Relaxed structures from a DFT study of these cases:
- a Se vacancy with added F near the interface of amorphous Al2O3 on monolayer WSe2
- a Se vacancy near the interface of amorphous Al2O3 on monolayer WSe2

They can include metastable forms and reference structures, such as a clean host or a free molecule. Learned potentials proposed many of the starting structures, and made any amorphous part.

A periodic cell (Al64FH8O100Se31W16, charge +1), relaxed in HSE06+D3(BJ):
220
Lattice="13.1978 0 0 0 11.4296 0 0 0 19.3007" pbc="T T T"
Se 0.483 0.739 1.625
Se 3.767 0.763 1.626
Se 7.07 0.762 1.602
Se 10.372 0.791 1.558
Se 2.106 3.62 1.628
Se 5.425 3.618 1.631
Se 8.733 3.653 1.629
Se 0.447 6.485 1.637
Se 3.765 6.463 1.608
Se 7.077 6.479 1.621
Se 2.112 9.335 1.623
Se 5.416 9.342 1.612
Se 8.705 9.364 1.592
Se 12.029 9.366 1.601
Se 11.984 3.674 1.663
Se 10.361 6.516 1.661
W 10.357 2.657 3.247
W 8.74 11.269 3.219
W 11.996 11.267 3.23
W 0.444 2.664 3.279
W 3.763 2.666 3.282
W 7.099 2.663 3.275
W 2.111 5.529 3.275
W 5.422 5.532 3.275
W 8.717 5.54 3.302
W 12.005 5.552 3.317
W 0.452 8.396 3.279
W 3.77 8.367 3.258
W 7.074 8.396 3.263
W 10.365 8.446 3.271
W 2.123 11.239 3.286
W 5.428 11.248 3.276
F 10.363 0.773 4.435
Se 0.435 0.763 4.906
Se 3.777 0.767 4.939
Se 7.118 0.762 4.916
Se 2.103 3.621 4.933
Se 5.431 3.618 4.925
Se 8.741 3.598 4.94
Se 11.982 3.596 4.939
Se 0.468 6.487 4.943
Se 3.766 6.469 4.924
Se 7.062 6.5 4.934
Se 10.356 6.542 4.942
Se 2.13 9.316 4.913
Se 5.41 9.332 4.91
Se 8.718 9.394 4.899
Se 11.998 9.405 4.921
H 1.497 8.194 7.165
H 1.73 11.333 7.245
H 9.589 6.285 7.481
O 12.342 0.634 7.702
H 7.475 8.5 7.797
O 7.008 9.35 7.805
O 9.758 10.304 7.782
O 1.517 10.59 7.821
O 1.446 2.171 7.903
O 9.503 5.455 7.948
O 1.393 7.695 7.983
O 4.275 7.523 8.101
Al 10.661 0.418 8.158
O 9.145 1.174 8.212
O 6.921 6.148 8.153
O 6.654 0.445 8.295
O 7.121 3.41 8.319
O 12.062 6.085 8.328
O 12.199 9.02 8.336
O 4.336 1.952 8.39
O 11.752 3.319 8.357
Al 8.07 10.892 8.385
Al 13.016 2.206 8.465
O 4.445 4.747 8.516
Al 5.355 8.953 8.5
O 4.261 10.321 8.6
Al 13.044 10.617 8.622
Al 5.426 3.312 8.709
Al 12.933 7.441 8.724
Al 10.982 4.801 8.844
Al 7.99 4.98 8.829
Al 5.413 6.324 8.898
Al 5.097 0.429 8.982
Al 2.788 7.36 9.034
Al 2.664 2.027 9.071
Al 8.313 2.369 9.116
Al 10.627 9.452 9.054
Al 2.493 10.305 9.381
O 9.368 3.728 9.546
O 11.403 11.038 9.677
O 2.336 5.874 9.822
O 5.957 8.027 9.832
O 9.824 8.219 9.892
O 2.759 0.502 10.017
O 0.774 10.109 10.04
O 8.425 10.493 10.111
O -0.001 1.745 10.225
Al 3.633 4.641 10.164
O 2.941 8.696 10.21
O 2.506 3.216 10.397
O 5.332 3.382 10.522
O 0.165 7.44 10.472
O 7.781 1.74 10.635
O 4.943 5.914 10.639
O 5.149 0.63 10.722
O 7.64 5.029 10.663
O 10.696 5.525 10.658
Al 1.057 5.989 11.111
Al 8.598 8.976 11.135
Al 12.008 0.744 11.176
Al 9.281 4.46 11.246
O 0.11 4.467 11.26
Al 10.752 7.268 11.296
Al 0.034 9.22 11.389
Al 8.608 0.294 11.451
Al 6.189 1.816 11.534
Al 0.954 2.806 11.497
Al 5.806 7.686 11.509
Al 6.053 4.752 11.575
Al 3.574 0.613 11.66
O 10.288 0.948 11.658
O 11.513 8.869 11.715
O 9.14 7.468 11.987
Al 3.046 8.677 12.001
O 6.964 8.94 12.019
O 10.487 3.491 12.165
Al 11.778 4.731 12.176
O 12.685 10.844 12.252
O 3.655 10.367 12.395
O 7.112 0.441 12.548
O 1.924 1.02 12.531
O 2.094 6.206 12.455
O 1.366 8.871 12.546
O 9.134 10.108 12.49
O 12.612 1.859 12.638
O 6.647 3.287 12.626
O 6.488 6.37 12.623
O 4.437 7.806 12.63
O 11.729 6.482 12.657
O 4.362 1.894 12.784
O 1.854 3.466 13.047
O 4.578 4.773 13.015
O 8.783 5.115 13.11
Al 10.892 10.021 13.074
Al 10.638 1.94 13.226
Al 8.145 6.755 13.153
Al 0.379 0.523 13.469
Al 7.428 9.669 13.602
Al 2.703 5.12 13.693
O 8.783 2.215 13.78
Al 7.984 3.77 13.848
O 12.281 4.294 13.824
Al 5.06 6.472 13.793
Al 2.799 1.976 13.871
Al 5.251 3.219 13.899
O 10.867 0.102 14.046
Al 7.557 1.016 14.127
Al 4.011 10.399 14.12
Al 11.874 7.091 14.282
O 7.951 8.048 14.341
Al 1.245 8.997 14.281
Al 0.551 3.57 14.356
O 11.046 8.711 14.372
O 5.643 9.985 14.602
O 0.562 10.573 14.697
O 3.392 0.479 14.844
O 1 1.881 14.836
O 6.618 4.32 14.836
O 3.633 6.205 14.819
O 2.945 9.125 14.827
O 7.988 10.895 14.783
O 6.197 1.826 14.912
O 3.722 3.216 14.934
O 0.28 7.671 14.931
O 11.05 2.339 14.98
O 1.476 4.927 15.011
Al 11.286 4.083 15.318
O 5.919 6.957 15.434
O 11.181 5.97 15.47
Al 10.707 0.669 15.727
O 9.513 4.205 15.946
Al 7.638 7.66 16.079
Al 10.639 8.967 16.111
O 12.889 3.631 16.236
Al 4.472 6.453 16.326
O 9.045 1.224 16.426
Al 5.842 10.182 16.374
O 12.313 0.538 16.538
Al 6.703 4.729 16.53
O 9.485 7.729 16.517
O 9.996 10.495 16.53
Al 0.27 10.597 16.517
Al 8.31 10.94 16.529
Al 3.285 0.554 16.611
Al 0.337 1.867 16.619
Al 3.107 8.99 16.638
Al 6.155 1.796 16.682
Al 3.703 3.518 16.691
Al 0.975 4.852 16.686
Al 9.739 5.958 16.666
Al 0.262 7.835 16.748
O 7.247 9.244 16.808
O 7.848 6.003 16.866
O 12.23 9.098 16.879
O 4.142 10.42 16.938
Al 9.049 2.85 17.014
O 4.933 4.821 16.973
O 1.421 9.198 16.987
O 6.669 0.182 17.07
O 1.581 0.538 17.057
O 4.403 1.902 17.141
O 7.231 3.132 17.237
O 3.825 7.635 17.335
O 2.134 3.715 17.357
O 0.452 6.299 17.45
O 10.587 5.529 18.153
H 11.504 5.821 18.161
O 10.284 2.909 18.257
O 12.888 2.216 18.39
H 11.903 2.429 18.356
H 10.475 3.869 18.393
H 0.13 2.934 18.855

A periodic cell (Al64FH8O100Se31W16, net moment 1 μB), relaxed in HSE06+D3(BJ):
220
Lattice="13.1978 0 0 0 11.4296 0 0 0 19.3007" pbc="T T T"
Se 1.027 0.908 1.538
Se 12.508 9.399 1.521
Se 4.272 0.897 1.577
Se 7.57 0.893 1.596
Se 10.872 0.888 1.618
Se 2.59 3.739 1.608
Se 5.91 3.745 1.61
Se 0.933 6.566 1.624
Se 4.255 6.574 1.579
Se 7.573 6.601 1.608
Se 2.599 9.448 1.568
Se 5.91 9.463 1.574
Se 9.197 9.507 1.602
Se 9.21 3.768 1.657
Se 12.441 3.77 1.689
Se 10.847 6.615 1.664
W 12.598 11.314 3.11
W 0.943 8.503 3.228
W 4.252 8.491 3.21
W 7.555 8.522 3.242
W 2.623 11.367 3.219
W 5.904 11.373 3.237
W 0.94 2.78 3.267
W 4.248 2.787 3.253
W 7.556 2.791 3.275
W 10.801 2.76 3.3
W 2.612 5.637 3.257
W 5.907 5.657 3.256
W 9.195 5.664 3.305
W 12.484 5.655 3.321
W 10.853 8.55 3.259
W 9.204 11.414 3.257
F 10.502 1.068 4.587
Se 0.92 0.854 4.861
Se 4.249 0.879 4.897
Se 7.541 0.884 4.914
Se 2.596 3.731 4.917
Se 5.89 3.749 4.912
Se 12.474 3.694 4.945
Se 0.971 6.616 4.904
Se 4.258 6.606 4.893
Se 7.534 6.635 4.921
Se 10.84 6.656 4.947
Se 2.615 9.45 4.859
Se 5.876 9.458 4.864
Se 9.202 9.503 4.888
Se 12.499 9.531 4.875
Se 9.182 3.741 4.956
H 1.321 7.404 7.044
H 1.645 11.099 7.074
H 9.465 6.247 7.446
O 12.248 0.6 7.682
H 7.372 8.506 7.792
O 6.896 9.348 7.833
O 9.64 10.296 7.802
O 1.409 10.533 7.814
O 1.32 2.243 7.922
O 9.377 5.438 7.948
O 1.248 7.593 7.994
Al 10.558 0.413 8.137
O 4.142 7.498 8.119
O 9.035 1.156 8.236
O 6.787 6.123 8.15
O 6.546 0.456 8.314
O 6.992 3.392 8.33
O 4.209 1.934 8.397
O 11.583 3.25 8.367
O 11.948 6.021 8.358
O 12.061 8.976 8.355
Al 7.958 10.89 8.39
Al 12.892 2.183 8.455
O 4.314 4.726 8.531
Al 5.237 8.927 8.504
O 4.154 10.302 8.604
Al 12.934 10.568 8.577
Al 5.298 3.293 8.708
Al 12.794 7.397 8.74
Al 10.841 4.752 8.843
Al 7.862 4.962 8.824
Al 5.283 6.298 8.898
Al 4.98 0.414 8.981
Al 2.651 7.322 9.047
Al 2.534 2.013 9.072
Al 8.18 2.344 9.119
Al 10.502 9.446 9.072
Al 2.375 10.282 9.356
O 9.232 3.712 9.548
O 11.29 11.029 9.669
O 5.839 8.003 9.833
O 2.238 5.843 9.877
O 9.69 8.207 9.899
O 2.632 0.478 10.009
O 0.651 10.086 10.019
O 8.289 10.477 10.121
O 13.074 1.731 10.227
Al 3.526 4.602 10.193
O 2.806 8.675 10.202
O 2.394 3.181 10.425
O 5.201 3.368 10.528
O 0.047 7.418 10.483
O 4.836 5.898 10.649
O 5.021 0.616 10.724
O 7.656 1.729 10.65
O 7.513 5.015 10.668
O 10.56 5.501 10.666
Al 0.931 5.964 11.131
Al 8.455 8.954 11.132
Al 11.884 0.716 11.16
Al 9.147 4.436 11.249
O 13.177 4.444 11.266
Al 10.613 7.244 11.298
Al 13.107 9.203 11.375
Al 8.479 0.274 11.455
Al 6.064 1.793 11.544
Al 0.827 2.784 11.494
Al 5.668 7.643 11.504
Al 5.937 4.729 11.583
Al 3.441 0.596 11.653
O 10.162 0.918 11.655
O 11.386 8.844 11.713
O 9.001 7.444 11.988
Al 2.918 8.669 11.991
O 6.823 8.907 12.021
O 10.355 3.465 12.164
Al 11.644 4.707 12.176
O 12.561 10.82 12.241
O 3.53 10.349 12.393
O 1.793 0.991 12.533
O 1.932 6.183 12.498
O 1.239 8.854 12.539
O 8.997 10.078 12.492
O 6.98 0.416 12.553
O 12.476 1.83 12.643
O 6.517 3.267 12.635
O 6.352 6.341 12.637
O 4.295 7.777 12.623
O 11.588 6.456 12.662
O 4.229 1.87 12.788
O 4.435 4.748 13.015
O 1.715 3.437 13.056
O 8.649 5.09 13.114
Al 10.755 9.987 13.071
Al 10.512 1.911 13.217
Al 8.01 6.729 13.155
Al 0.246 0.492 13.466
Al 7.287 9.639 13.6
Al 2.557 5.085 13.71
O 8.65 2.187 13.769
O 12.143 4.268 13.828
Al 4.913 6.446 13.793
Al 2.663 1.948 13.874
Al 5.117 3.195 13.9
Al 7.862 3.747 13.872
O 10.733 0.067 14.039
Al 7.431 0.987 14.135
Al 3.873 10.374 14.121
Al 11.734 7.057 14.288
O 7.81 8.02 14.342
Al 1.11 8.959 14.276
Al 0.409 3.534 14.363
O 10.903 8.677 14.371
O 5.502 9.954 14.604
O 0.426 10.536 14.689
O 3.256 0.452 14.847
O 0.864 1.847 14.84
O 6.476 4.293 14.841
O 3.491 6.173 14.825
O 2.808 9.096 14.826
O 7.848 10.857 14.78
O 6.064 1.796 14.913
O 3.587 3.19 14.935
O 0.141 7.637 14.929
O 10.907 2.307 14.975
O 1.336 4.884 15.03
Al 11.143 4.048 15.318
O 5.77 6.938 15.433
O 11.035 5.934 15.476
Al 10.566 0.634 15.718
O 9.343 4.171 15.903
Al 7.49 7.63 16.076
Al 10.495 8.934 16.111
O 12.739 3.591 16.241
Al 4.331 6.423 16.33
O 8.887 1.187 16.387
Al 5.698 10.148 16.377
O 12.174 0.498 16.516
Al 6.556 4.691 16.537
O 9.339 7.695 16.51
O 9.854 10.464 16.528
Al 0.13 10.56 16.511
Al 8.165 10.901 16.527
Al 3.143 0.52 16.614
Al 0.199 1.83 16.632
Al 2.964 8.959 16.64
Al 6.014 1.76 16.682
Al 3.558 3.481 16.694
Al 0.825 4.805 16.704
Al 9.58 5.923 16.657
Al 0.121 7.798 16.751
O 7.106 9.212 16.806
O 7.696 5.973 16.856
O 12.088 9.06 16.87
O 4 10.387 16.937
Al 8.902 2.81 16.982
O 4.787 4.788 16.975
O 1.278 9.162 16.981
O 6.527 0.147 17.067
O 1.44 0.493 17.051
O 4.263 1.868 17.137
O 7.09 3.096 17.231
O 3.684 7.606 17.335
O 1.982 3.652 17.353
O 0.316 6.264 17.448
O 10.168 2.842 18.184
O 10.376 5.466 18.155
H 11.272 5.802 18.244
H 11.727 2.322 18.334
O 12.717 2.123 18.384
H 10.343 3.797 18.362
H 13.108 2.82 18.924

A periodic cell (Al64FH8O100Se31W16, charge -1), relaxed in HSE06+D3(BJ):
220
Lattice="13.1978 0 0 0 11.4296 0 0 0 19.3007" pbc="T T T"
Se 10.212 0.77 1.378
Se 6.914 0.751 1.524
Se 8.584 3.625 1.55
Se 8.547 9.364 1.516
Se 11.862 9.371 1.542
Se 0.301 0.713 1.584
Se 3.597 0.753 1.575
Se 1.941 3.616 1.577
Se 5.25 3.616 1.565
Se 11.813 3.648 1.607
Se 0.28 6.479 1.586
Se 3.595 6.461 1.567
Se 6.912 6.471 1.559
Se 10.197 6.503 1.591
Se 1.951 9.326 1.579
Se 5.247 9.332 1.56
W 10.187 2.536 3.144
W 8.658 11.308 3.105
W 11.733 11.3 3.145
W 0.279 2.65 3.215
W 3.599 2.659 3.226
W 6.933 2.655 3.187
W 1.938 5.521 3.228
W 5.262 5.523 3.218
W 8.562 5.528 3.225
W 0.29 8.392 3.225
W 3.606 8.365 3.217
W 6.911 8.395 3.195
W 10.198 8.432 3.191
W 1.959 11.223 3.237
W 5.271 11.238 3.211
W 11.829 5.545 3.25
Se 0.218 0.746 4.829
Se 7.015 0.759 4.818
Se 8.602 3.542 4.839
Se 11.784 3.547 4.845
Se 8.585 9.437 4.804
Se 11.801 9.428 4.838
Se 3.621 0.76 4.882
Se 1.93 3.605 4.876
Se 5.282 3.603 4.858
Se 0.285 6.479 4.891
Se 3.605 6.458 4.872
Se 6.915 6.49 4.866
Se 10.184 6.534 4.872
Se 1.955 9.311 4.872
Se 5.265 9.331 4.858
F 10.402 0.882 5.794
H 1.495 8.272 7.171
H 1.678 0.017 7.333
Al 10.548 0.473 7.402
H 9.608 6.272 7.438
H 7.519 8.538 7.725
O 9.77 10.282 7.736
O 12.275 0.614 7.807
O 7.032 9.368 7.818
O 1.429 2.104 7.937
O 1.511 10.656 7.863
O 9.535 5.472 7.958
O 1.413 7.747 7.978
O 4.31 7.504 8.091
O 6.941 6.118 8.164
O 9.187 1.12 8.252
O 7.169 3.386 8.325
O 12.086 6.143 8.318
O 12.228 9.071 8.298
O 6.687 0.441 8.351
O 4.356 1.933 8.405
O 11.839 3.397 8.357
Al 8.136 10.924 8.411
Al 12.982 2.17 8.492
O 4.472 4.709 8.514
Al 5.392 8.939 8.494
O 4.292 10.305 8.61
Al 5.471 3.28 8.713
Al 12.937 7.511 8.711
Al 13.031 10.648 8.721
Al 11.038 4.846 8.829
Al 8.027 4.96 8.821
Al 5.433 6.301 8.9
Al 5.121 0.413 9.004
Al 2.809 7.377 9.004
Al 2.678 2.01 9.075
Al 8.387 2.352 9.111
Al 10.682 9.593 9.071
Al 2.522 10.308 9.379
O 9.414 3.733 9.54
O 2.332 5.889 9.78
O 5.968 8.001 9.836
O 9.975 8.295 9.937
O 11.591 10.89 9.898
O 2.815 0.499 10.04
Al 3.616 4.657 10.127
O 0.861 10.081 10.08
O 8.507 10.488 10.128
O 2.996 8.68 10.206
O 0.021 1.746 10.263
O 2.529 3.222 10.389
O 5.423 3.325 10.521
O 0.145 7.451 10.479
O 7.86 1.739 10.646
O 4.948 5.863 10.632
O 5.203 0.607 10.749
O 7.68 5.021 10.665
O 10.747 5.532 10.664
Al 1.067 6.007 11.089
Al 8.702 8.979 11.14
Al 12.038 0.688 11.177
Al 9.329 4.462 11.231
O 0.14 4.476 11.269
Al 10.842 7.285 11.305
Al 0.061 9.257 11.423
Al 8.683 0.3 11.452
Al 6.262 1.812 11.511
Al 0.961 2.814 11.496
Al 5.866 7.715 11.519
Al 6.085 4.728 11.557
Al 3.625 0.604 11.678
O 10.341 0.944 11.714
O 11.595 8.835 11.881
O 9.196 7.449 11.966
Al 3.088 8.673 11.989
O 7.041 8.945 12.012
O 10.521 3.492 12.172
Al 11.808 4.73 12.184
O 12.754 10.851 12.323
O 2.142 6.186 12.416
O 3.708 10.354 12.406
O 9.197 10.093 12.526
O 7.185 0.43 12.554
O 1.982 0.992 12.567
O 6.696 3.276 12.633
O 6.529 6.374 12.605
O 4.483 7.804 12.624
O 1.418 8.859 12.56
O 12.668 1.869 12.679
O 11.764 6.462 12.687
O 4.399 1.888 12.8
O 1.893 3.454 13.041
O 4.627 4.761 13.015
O 8.823 5.118 13.115
Al 8.191 6.754 13.134
Al 10.952 10.016 13.139
Al 10.699 1.945 13.244
Al 0.437 0.529 13.496
Al 7.527 9.678 13.588
Al 2.74 5.111 13.669
O 8.832 2.22 13.801
Al 8.03 3.771 13.849
O 12.314 4.283 13.83
Al 5.103 6.46 13.774
Al 2.846 1.967 13.883
Al 5.298 3.204 13.894
O 10.916 0.098 14.097
Al 7.616 1.013 14.135
Al 4.06 10.393 14.129
Al 0.587 3.558 14.348
Al 11.908 7.112 14.295
O 8.008 8.04 14.336
Al 1.294 9.006 14.291
O 11.073 8.716 14.446
O 5.691 9.987 14.609
O 0.624 10.579 14.735
O 6.657 4.313 14.835
O 3.67 6.201 14.798
O 2.994 9.123 14.844
O 8.044 10.891 14.8
O 3.448 0.472 14.865
O 6.247 1.814 14.918
O 1.067 1.886 14.861
O 3.773 3.21 14.935
O 0.32 7.687 14.944
O 11.089 2.344 15.006
O 1.516 4.925 14.991
Al 11.33 4.089 15.328
O 5.96 6.952 15.416
O 11.225 5.977 15.477
Al 10.762 0.68 15.765
O 9.542 4.217 15.929
Al 7.682 7.66 16.073
O 12.933 3.64 16.229
Al 10.686 8.972 16.176
Al 4.512 6.449 16.304
O 9.081 1.225 16.428
Al 5.891 10.181 16.374
Al 6.743 4.728 16.525
O 9.523 7.732 16.548
Al 0.331 10.61 16.55
Al 8.358 10.941 16.547
Al 3.342 0.548 16.63
O 12.378 0.556 16.564
Al 0.414 1.89 16.648
O 10.045 10.504 16.588
Al 6.208 1.792 16.687
Al 3.752 3.508 16.686
Al 1.021 4.849 16.67
Al 9.78 5.96 16.663
Al 3.158 8.991 16.652
Al 0.317 7.844 16.763
O 7.29 9.237 16.808
O 7.886 6.004 16.855
O 12.285 9.104 16.921
Al 9.093 2.856 16.999
O 4.971 4.821 16.961
O 1.476 9.203 17.009
O 4.196 10.414 16.955
O 6.716 0.178 17.075
O 1.642 0.54 17.082
O 4.458 1.901 17.146
O 7.275 3.136 17.23
O 2.167 3.683 17.321
O 3.872 7.624 17.323
O 0.526 6.301 17.436
O 10.637 5.513 18.131
O 10.352 2.911 18.205
H 11.543 5.829 18.179
O 12.955 2.251 18.387
H 11.969 2.455 18.362
H 10.538 3.868 18.362
H 0.195 2.909 18.938

A periodic cell (Al64FH8O100Se31W16, charge -1), relaxed in HSE06+D3(BJ):
220
Lattice="13.1978 0 0 0 11.4296 0 0 0 19.3007" pbc="T T T"
Se 10.603 1.146 1.361
Se 3.982 1.158 1.53
Se 7.31 1.151 1.479
Se 2.335 4.016 1.526
Se 5.64 4.014 1.515
Se 8.964 4.024 1.506
Se 12.209 4.036 1.536
Se 0.681 6.891 1.53
Se 3.989 6.859 1.511
Se 7.302 6.875 1.5
Se 10.591 6.911 1.522
Se 2.337 9.738 1.53
Se 5.638 9.737 1.498
Se 8.939 9.768 1.464
Se 12.252 9.776 1.494
Se 0.708 1.114 1.551
W 9.043 0.266 3.073
W 12.134 0.266 3.109
W 10.582 2.938 3.095
W 7.319 3.054 3.141
W 7.303 8.799 3.137
W 10.588 8.832 3.142
W 2.349 0.199 3.201
W 5.658 0.211 3.156
W 0.673 3.053 3.168
W 3.991 3.065 3.18
W 2.334 5.921 3.175
W 5.656 5.924 3.163
W 8.956 5.934 3.162
W 12.218 5.944 3.178
W 0.677 8.801 3.176
W 3.999 8.768 3.154
Se 0.598 1.156 4.804
Se 4.017 1.163 4.837
Se 7.396 1.156 4.774
Se 2.321 4.01 4.83
Se 5.672 4.01 4.811
Se 8.989 3.956 4.776
Se 12.176 3.958 4.784
Se 0.669 6.878 4.82
Se 4.001 6.864 4.811
Se 7.31 6.896 4.809
Se 10.579 6.924 4.819
Se 2.355 9.706 4.818
Se 5.652 9.734 4.793
Se 8.972 9.832 4.76
Se 12.181 9.832 4.801
F 10.531 1.557 5.97
H 1.71 10.967 7.092
H 1.291 8.25 7.335
H 9.504 6.181 7.48
Al 10.789 1.435 7.609
H 7.407 8.679 7.587
O 9.438 9.865 7.731
O 12.367 0.59 7.839
O 6.807 9.404 7.803
O 1.464 10.431 7.849
O 9.432 5.349 7.948
O 1.46 2.271 8.009
O 1.264 7.554 8.001
O 4.187 7.417 8.122
O 6.807 5.941 8.159
O 12.129 8.88 8.243
O 9.277 0.993 8.335
O 11.558 2.982 8.276
O 7.046 3.266 8.297
O 4.333 1.831 8.429
O 12.065 5.794 8.371
Al 8.15 10.805 8.414
O 6.807 0.552 8.486
Al 5.273 8.838 8.533
Al 13.072 2.083 8.577
O 4.324 4.625 8.57
O 4.27 10.275 8.649
Al 5.367 3.233 8.745
Al 12.772 7.286 8.713
Al 12.923 10.486 8.663
Al 7.918 4.803 8.815
Al 10.853 4.621 8.855
Al 5.328 6.208 8.919
Al 5.165 0.353 9.025
Al 2.681 7.278 9.024
Al 10.553 9.462 8.951
Al 2.681 1.96 9.135
Al 8.134 2.082 9.064
Al 2.452 10.235 9.395
O 9.284 3.558 9.487
O 2.209 5.811 9.838
O 5.897 7.874 9.831
O 11.508 10.745 9.832
O 9.97 8.2 9.988
O 0.769 9.953 10.035
O 2.699 0.426 10.062
Al 3.5 4.599 10.201
O 2.924 8.605 10.201
O 8.38 10.39 10.178
O 13.142 1.676 10.312
O 2.49 3.127 10.488
O 5.359 3.229 10.547
O 13.133 7.301 10.496
O 7.801 1.681 10.729
O 7.59 4.889 10.664
O 10.63 5.362 10.664
O 4.864 5.776 10.666
O 5.123 0.528 10.768
Al 11.946 0.534 11.146
Al 0.919 5.892 11.129
Al 8.632 8.865 11.143
Al 9.21 4.274 11.215
O 0.03 4.334 11.287
Al 10.784 7.175 11.318
Al 13.152 9.18 11.415
Al 8.585 0.193 11.482
Al 5.773 7.579 11.519
Al 6.184 1.722 11.558
Al 0.895 2.682 11.578
Al 6.007 4.62 11.584
Al 3.535 0.532 11.691
O 10.267 0.785 11.727
O 9.121 7.33 11.974
Al 3.004 8.601 11.989
O 11.527 8.73 11.983
O 6.948 8.805 12.018
O 10.413 3.335 12.165
Al 11.687 4.586 12.194
O 12.742 10.777 12.264
O 2.002 6.056 12.449
O 3.601 10.277 12.417
O 1.324 8.74 12.538
O 7.078 0.31 12.581
O 1.879 0.938 12.569
O 6.434 6.249 12.623
O 4.381 7.701 12.619
O 9.078 9.962 12.567
O 12.561 1.764 12.722
O 6.601 3.175 12.675
O 11.656 6.319 12.7
O 4.302 1.79 12.831
O 4.516 4.657 13.037
O 1.787 3.36 13.1
O 8.728 4.989 13.127
Al 8.106 6.631 13.133
Al 10.623 1.804 13.249
Al 10.79 9.849 13.205
Al 0.336 0.419 13.499
Al 7.425 9.547 13.592
Al 2.616 5.005 13.706
O 8.732 2.087 13.816
O 12.19 4.158 13.85
Al 4.991 6.353 13.782
Al 2.744 1.872 13.916
Al 5.2 3.106 13.924
Al 7.95 3.655 13.902
Al 3.944 10.293 14.145
O 10.837 11.378 14.114
Al 7.509 0.889 14.163
Al 11.781 6.975 14.311
O 7.901 7.908 14.349
Al 1.174 8.879 14.273
Al 0.466 3.446 14.392
O 10.921 8.559 14.497
O 5.567 9.87 14.627
O 0.507 10.453 14.728
O 3.553 6.104 14.809
O 2.872 9.013 14.838
O 7.927 10.758 14.819
O 3.325 0.366 14.883
O 6.139 1.693 14.943
O 0.959 1.771 14.892
O 6.55 4.193 14.867
O 0.196 7.568 14.946
O 10.972 2.208 15.026
O 3.67 3.107 14.967
O 1.395 4.82 15.034
Al 11.201 3.959 15.339
O 5.841 6.841 15.428
O 11.094 5.843 15.503
Al 10.643 0.541 15.777
O 9.39 4.089 15.901
Al 7.553 7.534 16.083
O 12.809 3.521 16.245
Al 10.558 8.834 16.223
Al 4.395 6.336 16.315
O 8.957 1.091 16.436
Al 5.766 10.057 16.39
Al 0.212 10.479 16.55
Al 3.214 0.432 16.65
O 12.256 0.416 16.571
Al 6.615 4.6 16.556
O 9.387 7.604 16.588
Al 3.035 8.874 16.647
O 9.921 10.375 16.611
Al 8.231 10.806 16.567
Al 6.083 1.664 16.709
Al 0.281 1.758 16.667
Al 3.628 3.392 16.718
Al 0.895 4.728 16.706
Al 9.637 5.835 16.675
Al 0.197 7.719 16.768
O 7.165 9.111 16.823
O 7.753 5.879 16.877
O 12.166 8.974 16.94
Al 8.958 2.728 16.984
O 4.845 4.71 16.985
O 1.355 9.077 17.01
O 4.069 10.297 16.963
O 6.593 0.051 17.1
O 1.514 0.414 17.102
O 4.334 1.781 17.168
O 7.151 3.007 17.255
O 3.751 7.513 17.329
O 2.041 3.56 17.354
O 0.387 6.181 17.46
O 10.236 2.816 18.165
O 10.47 5.391 18.162
H 11.377 5.705 18.205
H 11.753 2.326 18.297
H 10.403 3.778 18.335
O 12.747 2.128 18.378
H 13.125 2.845 18.897
